## hexagonal HfScZn4 (No. 186)
PBEsol results
formation energy: -0.3 eV/atom

## tetragonal TiZrCN (No. 123)
r2SCAN results
formation energy: -1.5 eV/atom

## tetragonal HfPdAg (No. 107)
MACE-MPA-0 (machine-learned potential) results
formation energy: -0.5 eV/atom

## tetragonal Ti2Pd2Co2ZnAl (No. 115)
MS0 results
remark: doubtful: it includes the strain energy of another functional's geometry
formation energy: -0.6 eV/atom